Compound & System & Theory & Remark & log10 of the first-order pre-exponential factor for reaction of the adsorbed species in s⁻¹ at 250 °C & log10 of the forward rate constant from the adsorbed state (s⁻¹) at 250 °C \\
\hline
amorphous Si$_3$N$_4$ film surface with NH$_2$ and NH site densities of 4.3 and 4.3 nm⁻², respectively & reaction [C2H3O2]* + Hf(NEtMe)4 → NEtMe* + [C2H3O2]Hf(NEtMe)3 (Hf(NEtMe)4 = tetrakis(ethylmethylamido)hafnium) at a full inhibitor layer of acetic acid (bound by AcOH + NH2* → C2H3O2* + NH3; 4.3 per nm²), supercell area 1.16 nm², p$_{gas}$ = 10 Pa & transition-state theory on r2SCAN+rVV10 & not checked against measurements; crowded by its periodic images; from a constrained structure, not a true saddle; its edge-sharing tetrahedra may be unusually reactive; one patch of a glass that a learned potential made; the slab has a lower form; with estimated vibrations & 9.9 & -16.0 \\
clean W(110) surface & reaction [C2H5S]* + HfCp(NMe2)3 → NMe2* + [C2H5S]Hf(C5H5)(NMe2)2 (HfCp(NMe2)3 = (cyclopentadienyl)tris(dimethylamido)hafnium) at a full inhibitor layer of diethyl sulfide (bound by Et2S → C2H5S* + C2H5*; 2.7 per nm²), supercell area 1.48 nm², p$_{gas}$ = 10 Pa & transition-state theory on r2SCAN+rVV10 & not checked against measurements; from a constrained structure, not a true saddle; with estimated vibrations & 8.2 & -15.7 \\